We ran DFT-r2SCAN on RbAg2Cl3 in Immm, orthorhombic and found that its formation energy is -1.17 eV per atom. We ran AM05 on Li3Ag2O4 in C2/m and found that its formation energy is -1.05 eV per atom. We ran DFT-PBEsol on V4Fe4Ir5 in I4/m, tetragonal and found that its formation energy is -0.31 eV per atom. When Hf3Nb2Mo3C4 in P3m1, trigonal is calculated with DFT-HSE06, the formation energy is -0.21 eV per atom.